DFT results

The (001) surface of LaFeF6 [Fm-3m] (8.5 Å film) was studied in DFT (r2SCAN), where its E_surf equals 0.48 J m⁻².
Within hybrid DFT (HSE06), Ta3C2(11-20) [No. 166] (film 10.9 angstroms in thickness) (remark: doubtful: it includes the strain energy of another functional's geometry) is found to have an E_surf of 3.79 J m⁻².
A sheet of FePd2O6 was studied in r2SCAN+rVV10, where its largest on-site spin moment equals 3.437 μ_B.
Within SCAN+rVV10, Cs2SnBr4I2 [I4/mmm] (remark: doubtful) is found to have a harmonic average of the effective mass of holes over crystal directions of 1.127 m_0.